{"compound": "reaction MnO(OH)(g) + e⁻ → Mn(OH)(g) + O⁻(g)", "method": "B2GP-PLYP-D3(BJ)//ωB97X-D3(BJ)", "remark": "not checked against measurements", "0 K thermochemical threshold energy [eV]": 2.51}
{"compound": "Mo(NH)(PF3)3 on β-Mo2N(001) with both Mo and N atoms in the terminating layer", "method": "rev-vdW-DF2", "remark": "some starts fell apart, so it may be short-lived", "net adsorbate charge (Bader partitioning of the electron density) [e]": -1.20, "change in work function due to adsorption of one adsorbate per 1.62 nm² [eV]": 0.60, "largest harmonic frequency of the adsorbed species [1/cm]": 3393}